r2SCAN run on orthorhombic LaGaO3 in Pnma finished: heat of formation = -2.97 eV/atom
r2SCAN run on Mo₂Be₃B₂ in #12 finished: heat of formation = -0.35 eV/atom
r2SCAN run on Hf₄Ta₂GaC₅ in #194 finished: heat of formation = -0.92 eV/atom
r2SCAN run on LiGe₂N₃ in #36 finished: heat of formation = -0.43 eV/atom
r2SCAN run on AgTi₂NbTe₆ in #12 finished: heat of formation = -0.59 eV/atom
r2SCAN run on Hf7Ti2CdSn2 in P4/mmm finished: heat of formation = -0.18 eV/atom
r2SCAN run on PtAlSbO₆ in #102 finished: heat of formation = -1.76 eV/atom
r2SCAN run on PbY₂HfTa₂O₁₂ in #13 finished: heat of formation = -3.15 eV/atom
r2SCAN run on Nb3BeC in Cmcm finished: heat of formation = -0.44 eV/atom
r2SCAN run on Fe₅Co₄Al in #123 finished: heat of formation = -0.21 eV/atom
r2SCAN run on Cu₂Mg₇S₈ in #164 finished: heat of formation = -1.38 eV/atom
r2SCAN run on FeSb₂ in #58 finished: heat of formation = 0.07 eV/atom; vs measured: formation enthalpy -15.1 kJ/mol (298 K)
r2SCAN run on ZrTa3W4 in Im-3m finished: heat of formation = 0.03 eV/atom
r2SCAN run on Ca₃ZnZr₂Ti₂O₁₂ in #77 finished: heat of formation = -3.30 eV/atom
r2SCAN run on CaGaGeN₃ in #9 finished: heat of formation = -0.75 eV/atom
r2SCAN run on Tl7Ca2Cd12Te9F17 in P-4m2 finished: heat of formation = -1.77 eV/atom
r²SCAN+rVV10 run on NpTe in Fm-3m finished: heat of formation = -1.25 eV/atom
r2SCAN run on DyNi2Si in Pnma finished: heat of formation = -0.74 eV/atom
r2SCAN run on Mn₃Ni₄Al in #229 finished: heat of formation = -0.37 eV/atom
PBEsol run on MgNb₂O₄ in #58 finished: heat of formation = -2.61 eV/atom
r2SCAN run on Zr3Te in I-4 finished: heat of formation = -0.58 eV/atom
r2SCAN run on ErTaIr₆ in #123 finished: heat of formation = -0.67 eV/atom
r2SCAN run on NaTa₂Mo₂C₄F in #129 finished: heat of formation = -0.72 eV/atom
PBEsol run on YRu₂Si₂ in #139 finished: heat of formation = -0.93 eV/atom
r²SCAN+rVV10 run on In₄ClF₃ in #146 finished: heat of formation = -1.57 eV/atom
r²SCAN+rVV10 run on Nb₆CN₂ in #149 finished: heat of formation = -0.96 eV/atom
r2SCAN run on Ti₃TaN in #221 finished: heat of formation = -0.80 eV/atom
r2SCAN run on CsLaO₂ in #166 finished: heat of formation = -2.80 eV/atom
r2SCAN run on CuBeAlSi₂S₇ in #144 finished: heat of formation = -0.83 eV/atom
r²SCAN+rVV10 run on Ba₂CdSiF₂ in #194 finished: heat of formation = -2.29 eV/atom
r2SCAN run on CuAl₂SiBS₇ in #144 finished: heat of formation = -0.77 eV/atom
r2SCAN run on HfRuRh₂In₂ in #99 finished: heat of formation = -0.64 eV/atom